{"formula": "polar o-Hf0.5Zr0.5O2 co-doped with cation-site La (12.5%) and anion-site F (6.25%)", "case": "zero stress, single Hf14Zr14La4O60F4 SQS, lowest-energy unconstrained switching path found, 32 f.u. reversed", "xc": "DFT-LDA", "remark": "not checked against measurements", "transition-state energy for polarization switching, relative to the initial polar state [meV per formula unit]": 36.1}
{"formula": "α-quartz silicon(IV) oxide", "sg": "P3_221, No. 154", "case": "C-on-O substitution, charge -1, spin 1/2, about C1 symmetry, nucleus: O with 2 Si at 1.60 to 1.62 Å, 3.49 Å from the atom with the most spin", "xc": "DD-PBE0 on HSE06 geometries", "¹⁷O isotropic hyperfine coupling constant [MHz]": -3.50, "anisotropic ¹⁷O hyperfine coupling constant b (A∥ = a + 2b) [MHz]": -0.73, "quadrupolar coupling constant χ of oxygen-17 [MHz]": -5.66, "site spin magnetisation (Voronoi-cell integration) [electrons]": 0.010}
{"formula": "amorphous InGaZnO4 with 6.9 OH per nm²", "case": "O atom (in Cl2HOZr; bonded to H and Zr, and to In of the surface) of the adsorbed product of the step O-ZrCl3* + H2O → O-ZrCl2(OH)* + HCl (earlier: ZrCl4 binds at O-H and loses Cl as HCl), coverage 0.86 per nm²", "xc": "r2SCAN ΔSCF on r2SCAN+rVV10 geometries", "remark": "its lab check passed, but had no case like this; one small patch, and a learned potential made the glass; the surface is metastable, as it has a lower form; the product may have lower forms", "O 1s BE (vs. E_vac of the adsorbate-free surface, one-point calibration to experiment) [eV]": 536.18, "oxygen 1s core-electron binding energy shift (ΔCEBE) from the same level in the substrate [eV]": 1.64, "initial-state term of ΔEB(O 1s) relative to the substrate line [eV]": 0.34, "ΔBE_final(O 1s) vs. substrate peak [eV]": 1.30}
{"formula": "monoclinic hafnium(IV) oxide", "case": "Cr-on-Hf substitution, charge -2, spin 2, about C1 symmetry, nucleus: O with 2 Hf at 1.99 to 2.07 Å and 1 Cr at 2.00 Å, 2.0 Å from the atom with the most spin", "xc": "DD-PBE0 on HSE06 geometries", "¹⁷O isotropic hyperfine coupling constant [MHz]": 2.85, "anisotropic ¹⁷O hyperfine coupling constant b (A∥ = a + 2b) [MHz]": 0.29, "site spin magnetisation (Voronoi-cell integration) [electrons]": 0.030}
{"formula": "CoAl", "sg": "Pm-3m", "case": "free-standing 1.74 nm diameter [100] nanowire, 60 atoms per repeat, as Al30Co30, 300 K, current along the wire", "xc": "DFT (PBEsol)", "remark": "not checked against measurements; the k-mesh may miscount a channel", "conductance in the ballistic limit [G₀]": 17.7, "ballistic conductance per unit cross-sectional area [×10¹⁵ S/m²]": 0.573, "Sharvin conductance per unit area relative to the bulk value": 1.18, "conductivity relative to bulk at the same constant relaxation time": 0.719, "fraction of the ballistic conductance carried by the more conductive spin channel [%]": 50}
{"formula": "H atom loss from gaseous PH2(SH) to form PH(SH)", "xc": "r2SCAN-D4//ωB97X-D3(BJ)", "remark": "not checked against measurements", "bond strength (BDE, 0 K) [eV]": 3.03}
{"formula": "electron-impact ion-pair formation from gas-phase RhCl(CO) giving Rh(CO)⁺ and Cl⁻", "xc": "PBE0-D3(BJ)//ωB97X-D3(BJ)", "remark": "not checked against measurements; a ground state's spin is unsure", "thermochemical threshold at 0 K [eV]": 7.68}
{"formula": "Si0.5Ge0.5(100)-(2×1) with one H per dimer atom, after substituting Cl for 6.5 H per nm²", "case": "removal of one surface atom as SiCl(g), 1.23 nm² supercell", "xc": "r2SCAN+rVV10", "remark": "not checked against measurements; an upper bound; one random arrangement of the alloy", "lowest-energy removal cost among the sites examined, any ligands taken off the surface [eV]": 5.52}
{"formula": "gaseous RuCl3(OH)⁻", "case": "quartet, anion of: trichloro(hydroxo)ruthenium", "xc": "ωB97X-D3(BJ)", "minimum Ru–Cl distance between central atom and ligand [Å]": 2.281, "max. central atom-ligand distance d(Ru-Cl) [Å]": 2.322, "Ru–O interatomic distance [Å]": 1.903, "narrowest Cl–Ru–Cl angle [deg]": 91, "largest Cl–Ru–Cl bond angle [deg]": 176, "smallest Cl–Ru–O valence angle [deg]": 86}
{"formula": "(0001) surface of β-Si3N4 with NH2 and NH coverages of 6.0 and 6.0 nm⁻²", "case": "N atom (in C6H19HfN4; bonded to H, N and Hf; accepting an H bond from N) of the adsorbed product of the step N-Hf(NEtMe)3* + N2H4 → N-Hf(NEtMe)2(NHNH2)* + HNEtMe (earlier: Hf(NEtMe)4 binds at N-H and loses NEtMe as HNEtMe), surface coverage 0.67 nm⁻²", "xc": "HSE06 ΔSCF on r2SCAN+rVV10 geometries", "remark": "its lab check passed, but had no case like this; the product may have lower forms", "N 1s BE (vs. E_vac of the adsorbate-free surface, one-point calibration to experiment) [eV]": 402.11, "nitrogen 1s core-electron binding energy shift (ΔCEBE) from the same level in the substrate [eV]": 1.67}
{"formula": "gas-phase ion-pair formation e⁻ + SeCl(OEt) → SeCl⁻ + OEt⁺ (rearranged) + e⁻", "xc": "B2GP-PLYP-D3(BJ)//ωB97X-D3(BJ)", "remark": "not checked against measurements", "thermochemical threshold at 0 K [eV]": 6.25}
{"formula": "hexagonal LaRhSn", "sg": "P-62m, No. 189", "case": "geometry optimized at the r²SCAN level", "xc": "r2SCAN + SOC + Boltzmann transport with a constant mean free path", "remark": "the same calculation in r2SCAN missed its lab check", "apparent carrier density 1/(e·abs(⟨RH⟩)) at 295 K [×10²² cm⁻³]": 4.19, "μ_Hall/ℓ (T = 295 K, MFP ℓ in nm) [cm² V⁻¹ s⁻¹]": 0.704}
{"formula": "4H-carborundum", "case": "Si vacancy adjacent to an As-on-Si substitution, 4H polytype, charge -2, spin 1/2, on the quasi-cubic site of Si and the quasi-cubic site of Si, about C1 symmetry, nucleus: As with 4 C at 1.81 to 1.96 Å, part of the defect, 4.87 Å from the atom with the most spin", "xc": "HSE06 hybrid DFT", "remark": "the isotropic part lacks core polarization; in a test radical the isotropic part was over 25% off the all-electron value", "arsenic-75 hyperfine tensor eigenvalue with the smallest absolute value [MHz]": 2.19, "intermediate-magnitude principal value of the ⁷⁵As hyperfine tensor [MHz]": 2.47, "⁷⁵As hyperfine principal component Azz (largest in magnitude) [MHz]": 4.50}
{"formula": "bare (110) face of RuAl", "case": "surface Ru atom (bonded to 6 Al and 4 Ru, and to Cl of the adsorbate; level with the adsorbate-free surface's top heavy atom; one of 3 alike) beside reacted SnCl4 (split into Cl2Sn (on Ru) and 2 × Cl (on Al and Ru)), surface coverage 1.00 nm⁻²", "xc": "r2SCAN ΔSCF on r2SCAN+rVV10 geometries", "remark": "its lab check passed, but had no case like this; other products may be lower", "ruthenium 3d5/2 core-electron binding energy shift (ΔCEBE) from the same level in the substrate [eV]": -0.03, "initial-state term of ΔEB(Ru 3d5/2) relative to the substrate line [eV]": 0.10, "ΔBE_final(Ru 3d5/2) vs. substrate peak [eV]": -0.13}
{"formula": "the gas-phase dissociation nOctSH → CH3CH2CH2CH2CH2CH2CH2 + CH2SH", "case": "parent molecule: 1-octanethiol", "xc": "ωB97M-V//ωB97X-D3(BJ)", "remark": "not checked against measurements", "bond strength (BDE, 0 K) [eV]": 3.52}
{"formula": "single Si-on-Co antisite defect 0.1 Å under the CoSi(100) surface with Co/Si termination", "xc": "rev-vdW-DF2", "remark": "run without spin, though it may be magnetic", "vertical offset of Si above the highest atoms of the clean substrate [Å]": 0.13, "displacement Δr of Si from its nominal lattice site [Å]": 0.27, "distance d(Si–Si) to the nearest Si [Å]": 2.38, "d_min(Si–Co) [Å]": 2.50, "Bader effective charge of Si [e]": -0.05, "largest shift in a host atom's position [Å]": 0.24}
{"formula": "oxygen vacancy in amorphous In–Ga–Zn–O (In:Ga:Zn = 1:1:2)", "case": "electron chemical potential at the CBM, ½O2 as the reservoir", "xc": "HSE06 hybrid DFT", "remark": "a learned potential made the glass; not checked against measurements", "root-mean-square deviation of the formation energy from its site average, charge +2 [eV]": 0.55}
{"formula": "m-ZrO2 (011) slab in vacuum (P21/c, 8 cation layers)", "case": "after adsorption of 3 H2O per 38 Å² on each of the two surfaces", "xc": "one-shot HSE06 on r2SCAN+rVV10 orbitals and geometries", "remark": "the same calculation in r2SCAN+rVV10 missed its lab check", "surface formation energy (mean of both faces, relative to the crystal and free H2O at 0 K) [J m⁻²]": -0.14, "mean H2O uptake energy per molecule, relative to the adsorbate-free film (negative if downhill) [eV]": -1.281}
{"formula": "an antiparallel bilayer of WSi2N4 on MoSi2N4 sliding from AbBcBbA BaAcAaB to AbBcBbA CbBaBbC stacking", "case": "sites lettered from the bottom, anions in capitals, strained to a common lattice", "xc": "r2SCAN+rVV10", "remark": "not checked against measurements", "lattice parameter [Å]": 2.893, "MoSi2N4 layer biaxial strain [%]": 0.07, "WSi2N4 layer biaxial strain [%]": -0.07, "change in the electrostatic potential rise from the vacuum below to the vacuum above [mV]": 0.0, "switchable P_2D (half the absolute change in vertical dipole per area) [pC/m]": 0.000, "interlayer binding energy (in AbBcBbA BaAcAaB stacking) [meV/Å²]": 29.50}
{"formula": "orthorhombic titanium disilicide", "sg": "Fddd, No. 70", "case": "cleavage along the (100) plane, C54 phase, b < a < c, cleaved at the 0.62 Å interlayer spacing, both surfaces Si-terminated", "xc": "r2SCAN meta-GGA", "remark": "r2SCAN probably overstates the clean faces' magnetism", "traction at a rigid opening displacement of 1.05 Å [GPa]": 23.7, "traction at a rigid opening displacement of 1.4 Å [GPa]": 17.6, "traction at a rigid opening displacement of 1.9 Å [GPa]": 8.72, "traction at a rigid opening displacement of 2.6 Å [GPa]": 2.50, "traction at a rigid opening displacement of 3.6 Å [GPa]": 0.75}
{"formula": "Cl adatom on clean Pd(111)", "case": "coverage of 0.95 nm⁻²", "xc": "RPA@PBEsol//r2SCAN+rVV10", "remark": "not checked against measurements", "adsorption energy, negative when adsorption is favourable [eV]": -2.83}
{"formula": "SiI4 on clean Ge(100)-p(2×2) with buckled dimers", "case": "not dissociated, surface concentration 0.78E14 cm-2", "xc": "HSE06-D3//r2SCAN+rVV10", "remark": "the same calculation in r2SCAN+rVV10 missed its lab check; partly dissociated, with a bond stretched by over 18%; at best metastable, as a reacted form is lower in r2SCAN+rVV10", "adsorption energy, negative when adsorption is favourable [eV]": -2.21}
{"formula": "gaseous TaI", "xc": "ωB97M-V//PBE0-D3(BJ)", "remark": "spin-orbit coupling is treated only roughly; a ground state's spin is unsure", "ground-state spin multiplicity (2S+1)": 3}
{"formula": "cubic Laves phase Al2Lu", "case": "geometry optimized at the r²SCAN level", "xc": "r2SCAN + SOC + Boltzmann transport with a constant relaxation time", "remark": "the same calculation in r2SCAN missed its lab check on Hall coefficients for a constant mean free path", "ordinary RH at 295 K (low-field limit, negative if electron-like) [×10⁻¹⁰ m³/C]": 4.17}